- Cs3Al2H3F6 (P6_3/m, no. 176), wavelength: 157, thickness: 1000, diameter: 30, bias: 2, gap: G0W0, bands: semilocal: G0W0 from r2SCAN, with r2SCAN's spin-orbit correction calculated photodiode band gap 7.21 eV